A surface Mg atom (bonded to 5 O, and to Cl of the adsorbate; level with the adsorbate-free surface's top heavy atom; one of 2 alike) beside intact adsorbed AlCl3 on bare, unpassivated (100) MgO (surface coverage 0.71 nm⁻²) was studied in PBEsol ΔSCF on r2SCAN+rVV10 geometries (remark: its lab check passed, but had no case like this), where its Mg 2p3/2 CLS relative to the substrate component equals 0.75 eV.